DFT results

compound	symmetry	system	method	remark	result
hexagonal NbNiB	No. 189	Ti dopant on a Nb site, 1 in every 9 substituted	SevenNet-0 (machine-learned potential)	-	substitution energy E_sub -0.59 eV
W3Ga	Pm-3n	-	SevenNet-l3i5 (machine-learned potential)	-	E_f 0.08 eV/atom
Al6C3N2	R-3m	Sn substituting for Al (next to 1 C and 3 N), 1 in 24	HSE06	doubtful	M_tot per cell 0.500 Bohr magnetons; largest atomic spin magnetic moment 0.016 Bohr magnetons
cubic CuSnBi	No. 216	neutral Bi-on-Sn antisite defect, 24-atom host supercell	HSE06	-	calculated electronic gap between occupied and empty levels 0.000 eV
monoclinic V11Fe	No. 12	neutral vanadium vacancy (site 1 of 5), 24-atom host supercell	r2SCAN	-	average outward displacement of the defect's nearest neighbors -0.120 Å; maximum host-atom displacement Δr_max 0.127 Å
rhombohedral In2Al3P3Sb2	No. 160	-	HSE06	-	calculated largest gap near E_F 0.318 eV; calculated electronic gap between occupied and empty levels 0.318 eV
Bi2Sb4O8BrCl	I4/mmm	-	SevenNet-0 (machine-learned potential)	-	bulk elastic modulus 59 GPa
rhombohedral Sc4Ir2Rh	No. 166	(0001) surface plane, film thickness 14.6 Å	PBEsol	-	WF 2.88 eV
monoclinic HfZrTi2Si8	No. 6	neutral Si vacancy (site 8 of 8), 24-atom host supercell	r2SCAN	-	average outward displacement of the defect's nearest neighbors 0.013 Å; maximum host-atom displacement Δr_max 0.117 Å
Ta4GaC3	P63/mmc	-	PBEsol	-	D(E) averaged from about 0.4 eV below to about 0.4 eV above E_F 0.294 states/eV per atom; VRH shear modulus G 160.1 GPa; E_VRH 397.3 GPa; single-crystal elastic constant C11 470.8 GPa; single-crystal elastic constant C12 163.5 GPa; single-crystal elastic constant C13 162.2 GPa
TaRuNiCu	Pmmm	Pd substituting for Cu, 1 in 8	r2SCAN	-	D(E) averaged from about 0.4 eV below to about 0.4 eV above E_F 0.288 states/eV per atom
Ge5Si5C2	P3m1	neutral Si vacancy (next to 4 Si), 36-atom cell	r2SCAN	-	average outward displacement of the defect's nearest neighbors -0.486 Å; maximum host-atom displacement Δr_max 0.504 Å